Simulation summary

| Crystal | Functional | Remark | Ru-Cl separation at the saddle point for the dissociating bond [Å] | Cl–Al distance in the transition state, forming bond [Å] | ν_imag of the transition state (magnitude, slab frozen) [cm⁻¹] | Total net Bader charge of the adsorbed species in the TS geometry [e] | ZPE(TS) − ZPE(reactant state) [eV] |
|---|---|---|---|---|---|---|---|
| surface reaction between RuCl₄* and AlH₃* giving AlH₃Cl* and RuCl₃* on ruthenium (0001) | rev-vdW-DF2 | the saddle is only one stage's, and another may be higher; DFT didn't follow the whole path | 2.40 | 3.33 | 13 | -0.65 | -0.01 |